DFT results

formula & case & method & remark & log₁₀ of uptake rate on TiN(100) over SiO2 (lower limit, 150 °C) & log₁₀ of uptake rate on TiN(100) over SiO2 (lower limit, 250 °C) & log₁₀ of uptake rate on TiN(100) over SiO2 (lower limit, 350 °C) & upper limit of the base-10 logarithm of the uptake rate on TiN(100) relative to SiO2 at 150 °C & upper limit of the base-10 logarithm of the uptake rate on TiN(100) relative to SiO2 at 250 °C & upper limit of the base-10 logarithm of the uptake rate on TiN(100) relative to SiO2 at 350 °C \\
\hline
clean TiN(100) versus amorphous SiO2 with a surface OH density of 4.1 per nm² & initial uptake of RuO4 after the inhibitor ethanol (100 Pa; a full layer wherever it stays), at 10 Pa precursor & transition-state theory on rev-vdW-DF2//r2SCAN+rVV10 (no better than guessing on published processes) & this method missed its lab check on sticking probabilities; first steps on ideal surfaces, not a film's selectivity; one patch of a glass that a learned potential made; the limits are for a further step that takes 1 s or no time; the slab has a lower form; this approach missed its lab check on selectivity; uptake on TiN(100) is rough & 12.2 & 10.7 & 9.6 & 24.7 & 23.1 & 21.9 \\